Simulation summary

Task: estimate the DFT-LDA result for a neutral In vacancy (site 2 of 4) in In2AlN3 in P3m1 (36-atom cell).
Answer: total spin moment per cell 2.996 Bohr magnetons and largest local spin magnetic moment μ_spin 0.793 Bohr magnetons

Task: estimate the r2SCAN+rVV10 result for neutral Fe_S in alpha-iron(II) sulfate in Cmcm, no. 63 (36 atoms/cell).
Answer: total spin moment per cell 32 Bohr magnetons and largest local spin magnetic moment μ_spin 3.858 Bohr magnetons

Q: What does r2SCAN+D4 give for N_O (site 4 of 6) in monoclinic CdZn₂O₃ in Pm, no. 6 (8.33% N-doped)?
A: The total spin moment per cell is 1 Bohr magnetons and the largest local spin magnetic moment μ_spin is 0.585 Bohr magnetons.

Q: What does HSE give for Mn_Pd (next to 1 Bi, 7 Pd and 3 Se) in monoclinic Pd₄BiSe in C2/m, no. 12 (on 1 of 16 sublattice sites)?
A: The total spin moment per cell is 4.035 Bohr magnetons and the largest local spin magnetic moment μ_spin is 4.414 Bohr magnetons.

Task: estimate the r2SCAN+rVV10 result for Cl_Br (next to 1 Mn) in tetragonal Rb₂MnBr₄ in I4/mmm, no. 139 (on 1 of 16 sublattice sites).
Answer: total spin moment per cell 0.000 Bohr magnetons and largest local spin magnetic moment μ_spin 4.523 Bohr magnetons

Task: estimate the PBEsol+U+D3(BJ) result for neutral V_Sr in orthorhombic Sr₂CdO₃ in Immm, no. 71 (30 atoms/cell).
Answer: total spin moment per cell 2 Bohr magnetons and largest local spin magnetic moment μ_spin 0.245 Bohr magnetons

Task: estimate the PBEsol+SOC result for C substituting for S (site 4 of 5) in ZnS in Cm (1 in 20) (remark: doubtful: the moment doesn't fit the electron count, so bands are partly filled on this k-mesh).
Answer: total spin moment per cell 1.781 Bohr magnetons, largest local spin magnetic moment μ_spin 0.459 Bohr magnetons and magnitude of the largest atomic orbital magnetic moment 0.004 Bohr magnetons

Task: estimate the r²SCAN result for a neutral Cd vacancy in CsK2CdF5 in Immm (36-atom cell).
Answer: total spin moment per cell 2 Bohr magnetons and largest local spin magnetic moment μ_spin 0.228 Bohr magnetons

Task: estimate the HISS result for Ti_Sc in trigonal Ba₃Sc₂ZrO₉ in P3̄m1, no. 164 (on 1 of 4 sublattice sites).
Answer: total spin moment per cell 3 Bohr magnetons and largest local spin magnetic moment μ_spin 0.534 Bohr magnetons

Q: What does HSE give for Li_Sn (next to 3 S and 3 Te) in trigonal ordered Pb₂SnS₁.₅Te₁.₅ in P3m1, no. 156 (on 1 of 6 sublattice sites) (remark: doubtful)?
A: The total spin moment per cell is 0.500 Bohr magnetons and the largest local spin magnetic moment μ_spin is 0.030 Bohr magnetons.

Task: estimate the GGA-PBEsol result for Bi_S in triclinic KMgCuS₂ in P1̄, no. 2 (on 1 of 12 sublattice sites) (remark: doubtful: it relaxed to a cell whose proportions differ from the given one's by over 8%).
Answer: total spin moment per cell 1 Bohr magnetons and largest local spin magnetic moment μ_spin 0.158 Bohr magnetons

Task: estimate the r²SCAN result for Si substituting for Bi in Li2AgBiCl6 in R3 (1 in 4).
Answer: total spin moment per cell 1 Bohr magnetons and largest local spin magnetic moment μ_spin 0.352 Bohr magnetons